First-principles data

Task: estimate the r²SCAN result for V_O defect in amorphous In-Sn-Zn oxide, In/Sn/Zn = 1/1/1 (23 sampled electron trap sites, E$_F$ at the CBM) (remark: a learned potential made the glass; not checked against measurements).
Answer: fraction of sites where charge state +2 has the lowest formation energy 91 % and fraction of sites where charge state 0 has the lowest formation energy 9 %

Q: What does RPBE at r2SCAN's lattice give for substitutional silicon on the aluminum site complexed with an oxygen self-interstitial ($\mathrm{Si_{Al}}$–$\mathrm{O_{i}}$) in alpha-Al$_2$O$_3$ in R$\bar{3}$c (charge state +1, C1 symmetry)?
A: The mean Si–O distance (defect Si to 2 O neighbours) is 1.689 Å and the O–O bond length at the defect is 1.424 Å.